With GGA-PBEsol, we obtain for the band of the wag of NH2 bonded to Si (mixed with the motion of the slab's own bonds; one mode per cell) at the reacting site after the step NH3(g) → NH2* + H* (at two bonded surface atoms (bare Si and bare Si)) on otherwise hydrogen-terminated Si(110) surface (cell area 1.3 nm²) (remark: not checked against measurements; the product may have lower forms; rough, from few k-points) a sum of the two in-plane components of the infrared intensity per cell of 46 km/mol. With PBEsol ΔSCF on r2SCAN geometries, we obtain for the complex formed by Zr replacing Si and B replacing Si (ZrSi–BSi) in alpha-quartz SiO$_{2}$ (P3$_{2}$21, #154) (charge -1, atom: B with 4 O at 1.46 to 1.49 Å, part of the defect) (remark: such values missed their lab check, which had only other elements) a ΔE$_{B}$(B 1s) relative to B_Si (q = -1) of -0.35 eV. With r2SCAN with semicore states, we obtain for a Zn atom (bonded to 4 O at 1.94 to 2.12 Å) in amorphous mixed oxide of indium, gallium and zinc in the atomic proportions 1:1:4 (melt-quench model no. 3, without defects) (remark: such values missed their lab check; a learned potential made the glass) a nuclear quadrupole coupling constant C_Q of ⁶⁷Zn of -18.2 MHz. With LAK on r2SCAN geometries, we obtain for an O atom (neighbours Ga at 1.83 Å (which has 3 O), Zn at 1.92 Å (4 O), In at 2.08 Å (5 O); 2.78 Å from the defect) at an O vacancy (charge +1; the missing O was bonded to 2 Ga and 1 Zn; nearest metals Ga at 1.6 Å, Zn at 1.7 Å, Ga at 2.1 Å, Zn at 3.6 Å and Zn at 3.6 Å) in a-InGaZnO$_{4}$ cooled at a rate of 3 × 10¹² K/s (remark: a learned potential made the glass; this form is never the stable one in HSE06) a l = 0 component of the spin population in the atom's PAW augmentation sphere of 0.004 electrons and a l = 1 projected spin population in the atom's PAW augmentation sphere of 0.049 electrons. With r2SCAN+rVV10, we obtain for MoCl5 adsorbed on a full inhibitor layer of benzaldehyde (bound by benzaldehyde → C7H5O* + ½ H2; 2.0 per nm²) on Mo (110), bare (1.54 nm² supercell) (remark: not checked against measurements) a non-dissociative adsorption energy (negative if bound) of -3.01 eV. With rev-vdW-DF2//r2SCAN+rVV10, we obtain for the reaction O-[C6H11]* + HfCl4 → O-HfCl3* + [C6H11]Cl at a full inhibitor layer of 3-hexyne (bound by hexyne + H* → C6H11*; 2.5 per nm²) on amorphous HfO2 with 6.7 OH per nm² (1.19 nm² cell) (remark: not checked against measurements; one patch of a glass that a learned potential made; the separated products may be too high) an energy of the separated products relative to the separated reactants of -0.32 eV. Calculations on the gas-phase dissociation ZnEt(OEt) → ZnEt + OEt with B2GP-PLYP-D3(BJ)//ωB97X-D3(BJ) (remark: not checked against measurements; a structure keeps a stray imaginary mode) yield a BDE at 0 K of 3.68 eV. Calculations on Se on O's site in α-Al2O3 (R-3c) (net spin 1 μB at charge +3 and 0 μB at charge +2, in a metastable form at charge +3 and +2) with HISS (remark: one charge is never the lowest (negative U); such values missed their lab check) yield a lattice relaxation energy in charge state +3, starting from the relaxed structure of charge state +2 of 2.19 eV and a lattice relaxation energy in charge state +2, starting from the relaxed structure of charge state +3 of 2.43 eV. With rev-vdW-DF2//r2SCAN+rVV10, we obtain for the reaction [C2F3O2]* + HfCl4 → Cl* + [C2F3O2]HfCl3* at a full inhibitor layer of CF3COOH (bound by CF3COOH → C2O2F3* + ½ H2; 6.3 per nm²) on Ru (0001), bare (1.57 nm² supercell) (remark: not checked against measurements; a higher saddle may lie on the way; from a constrained structure, not a true saddle) an E$_{TS}$ − E(separated reactants) of 2.04 eV and an activation energy E$_{a}$ referenced to the adsorbed state of 2.31 eV. Calculations on the entrance-channel complex of the gas-phase HfI$_{4}$ + SiF(OSiH$_{3}$)$_{3}$ → HfFI$_{3}$ + SiI(OSiH$_{3}$)$_{3}$ reaction (singlet; second reactant: a molecular model of a fluoride; surface modeled: silica) with ωB97M-V//ωB97X-D3(BJ) (remark: not checked against measurements) yield an enthalpy minus the summed enthalpies of the isolated reactants, all at 298 K of -46.9 kJ mol⁻¹. Calculations on a 6-atom Ag cluster on Ta(110) (lowest form found, unreacted with the surface) with r2SCAN+rVV10 (remark: this method missed its lab check) yield an island binding energy per atom with respect to well-separated adatoms (> 0 if bound) of 0.01 eV, an adatom detachment energy (one atom, final state an isolated adatom) of -0.07 eV, a per-atom energy with the bulk metal as zero of -0.30 eV, an average energy per atom needed to remove all atoms of the cluster from the surface to vacuum as free atoms of 3.47 eV, a dissociation energy into adsorbed 4-atom and 2-atom clusters of -0.03 eV and a dissociation energy into adsorbed 3-atom and 3-atom clusters of -0.02 eV. With ωB97M-V//r2SCAN+rVV10, we obtain for the reaction Sr* + F* + Si(CH3)3(OCH3)(g) → Sr(OCH3)* + SiF(CH3)3(g) at a top Sr atom (originally bonded to 7 F) on SrF$_{2}$ (111) surface (1.29 nm² surface cell) (remark: not checked against measurements) a reaction energy for uptake of the ligand of 0.36 eV. With PBE0-D3(BJ)//ωB97X-D3(BJ), we obtain for gaseous MoH2F3⁺ (triplet, rearranged, cation of: trifluorodihydridomolybdenum) (remark: the singlet is spin-contaminated, so the true gap is probably about twice this) a singlet–triplet splitting ΔE$_{ST}$ (singlet minus triplet, no ZPE) of 0.36 eV. With r2SCAN on r2SCAN+rVV10 geometries, we obtain for a C atom (in C2H5Zn; bonded to 3 H and C) of reacted ZnEt2 (split into C2H5Zn (on As) and C2H5 (on Ga)) on pristine GaAs(110) (0.74 nm⁻² coverage) (remark: other products may be lower) a Bader atomic charge q(C) in the electronic ground state of 0.10 e, a final-state Bader charge of C, including the core-hole charge of -1.07 e and a core-hole-induced increase in the adsorbate's Bader electron count (overestimates CT) of 0.19. Calculations on PH$_{3}$ adsorbed on bare Ti-terminated TiN(111) (coverage 1.08 per nm², reacted: split into PH (on Ti) and 2 × H (on Ti), 2 P-H bonds opened) with vdW-DF2 (remark: the same calculation in r2SCAN+rVV10 missed its lab check; other products may be lower) yield an energy of reactive adsorption from the gas phase, negative for exothermic adsorption of -4.67 eV. With transition-state theory on rev-vdW-DF2//r2SCAN+rVV10, we obtain for the reaction Si2Cl6 → Si2Cl5* + Cl* on W (110), bare (1.13 nm² supercell, gas pressure 10 Pa) (remark: this method missed its lab check on sticking probabilities; a lower, reacted state exists; with estimated vibrations) a log₁₀ of the net reaction rate per surface site (s⁻¹) at 150 °C, side reactions ignored of 4.0, a log₁₀ of the net reaction rate per surface site (s⁻¹) at 250 °C, side reactions ignored of 3.4, a log₁₀ of the net reaction rate per surface site (s⁻¹) at 350 °C, side reactions ignored of 2.8 and a log₁₀ of the net reaction rate per surface site (s⁻¹) at 450 °C, side reactions ignored of 2.4. With r²SCAN, we obtain for TaN (P-6m2) (WC-type structure, in shear on (0001) along [2-1-10], other stresses relaxed) (remark: this method missed its lab check; in r2SCAN an instability sets in before the peak) a theoretical strength in shear τ$_{th}$ (first local maximum of the Cauchy stress) of 40.4 GPa and a theoretical shear strength normalised by the shear modulus of 0.161. Calculations on HCO adsorbed on Rh(111) with a precoverage of 4.0 CHC nm⁻² (surface cell area 1.01 nm²) with RPBE//rev-vdW-DF2 (remark: the same calculation in rev-vdW-DF2 missed its lab check on clean surfaces; the surface itself rearranges; the layer rearranges into a lower form than its reference; an adsorbed state may be short-lived) yield a ΔE$_{ads}$ relative to the clean surface (positive = weaker adsorption) of 0.12 eV. With ωB97M-V/SMD//B3LYP-D4 with 12 explicit outer waters, we obtain for the aqueous complexation of [Co(H$_{2}$O)$_{6}$]²⁺ by C$_{6}$H$_{5}$O$_{7}$³⁻ yielding [Co(C$_{6}$H$_{5}$O$_{7}$)(H$_{2}$O)$_{3}$]⁻ plus 3 H$_{2}$O (ligand, in any protonation state: citrate) (remark: this method missed its lab check; the method's mean absolute error on like measurements is 1.8 log units) a common logarithm of the equilibrium binding constant at 25 °C of 11.1 and a ΔG° of reaction at 25 °C of -63.6 kJ mol⁻¹. With RPBE ΔSCF on r2SCAN+rVV10 geometries, we obtain for a surface Ti atom (bonded to H and 8 Si; 0.1 Å below the adsorbate-free surface's top heavy atom) beside intact adsorbed acetone on bare (001) surface of C54-TiSi$_{2}$ (0.64 nm⁻² coverage) (remark: its lab check passed, but had no case like this; the thin slab distorts; the surface is metastable, as it has a lower form; its calibration, in a metal, may not carry over) a Ti 2p3/2 BE (vs. E$_{F}$, one-point calibration to experiment) of 453.71 eV.